Simulation summary

SrHg3Ga in I4mm, on the lattice of SrZn3Ga | r2SCAN meta-GGA | mean nearest-neighbour distance 2.610 Å | average distance from the Hg site to its first coordination shell 2.641 Å
Sr3Sc2O5Se in P4/mmm, cell parameters taken from Sr3Sc2O5Te | r2SCAN meta-GGA | mean nearest-neighbour distance 2.343 Å | mean bond length between the Se site and its 22 nearest neighbours 3.754 Å
YCuZnAl in R3m, cell parameters taken from CaCuZnAl | r2SCAN meta-GGA | mean nearest-neighbour distance 2.649 Å | mean bond length between the Y site and its 14 nearest neighbours 3.322 Å
Hf4AlB2Te in P-6m2, cell parameters taken from Hf4AlC2Te | r2SCAN meta-GGA | mean nearest-neighbour distance 2.472 Å | mean bond length between the B site and its 6 nearest neighbours 2.329 Å
Mg3RhGa2 in Immm, +2% [100] uniaxial strain, lateral dimensions fixed | r2SCAN meta-GGA | mean nearest-neighbour distance 2.664 Å | shortest Rh–neighbor distance in the first coordination shell 2.535 Å | distance from Rh to its farthest first-shell neighbor 2.747 Å
Ca3AlGa2Si2NbO14 in C2, +1% [100] uniaxial strain, lateral dimensions fixed | r2SCAN meta-GGA | mean nearest-neighbour distance 1.809 Å | shortest Ga–neighbor distance in the first coordination shell 1.832 Å | distance from Ga to its farthest first-shell neighbor 1.862 Å
Ca2Pd2In in Immm, cell parameters taken from Ca2Pd2Ag | r2SCAN meta-GGA | mean nearest-neighbour distance 2.808 Å | mean bond length between the In site and its 4 nearest neighbours 2.714 Å
Ba2Cu2STeSe in Cm, under biaxial strain of +2% in the (001) plane, other dimensions fixed | HSE06 hybrid DFT | mean nearest-neighbour distance 2.658 Å | shortest Ba–neighbor distance in the first coordination shell 3.027 Å | distance from Ba to its farthest first-shell neighbor 3.080 Å
Mg4RhCu in I422, applied [110]–[001] shear of +6.75% | r2SCAN meta-GGA | mean nearest-neighbour distance 2.640 Å | shortest Mg–neighbor distance in the first coordination shell 2.619 Å | distance from Mg to its farthest first-shell neighbor 3.610 Å
La6AsP3Se2 in C2, +2.4% biaxial strain in the (100) plane, other dimensions held | r2SCAN meta-GGA | mean nearest-neighbour distance 3.045 Å | shortest La–neighbor distance in the first coordination shell 3.021 Å | distance from La to its farthest first-shell neighbor 3.191 Å
CoPS in Pmn21, +2% uniaxial strain along [100], other dimensions held | HSE06 hybrid DFT | mean nearest-neighbour distance 2.181 Å | shortest P–neighbor distance in the first coordination shell 2.159 Å | distance from P to its farthest first-shell neighbor 2.249 Å
SrPbF6 in R-3, cell parameters taken from SrSnF6 | GGA-PBEsol | mean nearest-neighbour distance 2.116 Å | mean bond length between the Pb site and its 6 nearest neighbours 2.076 Å
RbInO2 in R-3m, +3% [0001] uniaxial strain, lateral dimensions fixed | r2SCAN meta-GGA | mean nearest-neighbour distance 2.410 Å | shortest Rb–neighbor distance in the first coordination shell 2.898 Å | distance from Rb to its farthest first-shell neighbor 2.898 Å
Sr2CuO3 in Immm, under biaxial strain of +2.4% in the (001) plane, other dimensions fixed | r2SCAN meta-GGA | mean nearest-neighbour distance 2.142 Å | shortest O–neighbor distance in the first coordination shell 1.932 Å | distance from O to its farthest first-shell neighbor 2.012 Å
Ra2AsI in R-3m, -3% [11-20] uniaxial strain, lateral dimensions fixed | r2SCAN meta-GGA | mean nearest-neighbour distance 3.438 Å | shortest As–neighbor distance in the first coordination shell 3.323 Å | distance from As to its farthest first-shell neighbor 3.363 Å
LaGe2 in I4_1/amd, cell parameters taken from LaSi2 | r2SCAN meta-GGA | mean nearest-neighbour distance 2.612 Å | mean bond length between the Ge site and its 3 nearest neighbours 2.407 Å
Ti3Ge in Pm-3n, cell parameters taken from Ti3Sn | r2SCAN meta-GGA | mean nearest-neighbour distance 2.694 Å | mean bond length between the Ge site and its 12 nearest neighbours 2.925 Å
MgCdS2 in R3m, +1% [0001] uniaxial strain, lateral dimensions fixed | r2SCAN meta-GGA | mean nearest-neighbour distance 2.481 Å | shortest Mg–neighbor distance in the first coordination shell 2.454 Å | distance from Mg to its farthest first-shell neighbor 2.476 Å
cubic Hf3N4 in I-43d, +3% uniaxial strain along [110], other dimensions held | HSE06 hybrid DFT | mean nearest-neighbour distance 2.177 Å | shortest Hf–neighbor distance in the first coordination shell 2.171 Å | distance from Hf to its farthest first-shell neighbor 2.623 Å
ZrHfAg in P4/nmm, cell parameters taken from ZrTaAg | r2SCAN meta-GGA | mean nearest-neighbour distance 2.890 Å | mean bond length between the Hf site and its 14 nearest neighbours 3.183 Å
stannite Cu2ZnGeSe4, applied [001]–[100] shear of +1.8% | r2SCAN meta-GGA | mean nearest-neighbour distance 2.402 Å | shortest Se–neighbor distance in the first coordination shell 2.389 Å | distance from Se to its farthest first-shell neighbor 2.481 Å
WVMo2S8 in P-6m2, cell parameters taken from WHfMo2S8 | r2SCAN+D3(BJ) | mean nearest-neighbour distance 2.412 Å | mean bond length between the V site and its 6 nearest neighbours 2.380 Å
TeOF2 in Pca21 | r2SCAN+D3(BJ) (remark: doubtful: two programs disagree under rVV10) | mean nearest-neighbour distance 1.884 Å | unit-cell edge length a 5.835 Å | cell length b 7.866 Å | mean bond length between the Te site and its 3 nearest neighbours 1.891 Å
Ni2Cu2Al in I4/mmm, under biaxial strain of +2% in the (001) plane, other dimensions fixed | r2SCAN meta-GGA | mean nearest-neighbour distance 2.468 Å | shortest Al–neighbor distance in the first coordination shell 2.466 Å | distance from Al to its farthest first-shell neighbor 2.466 Å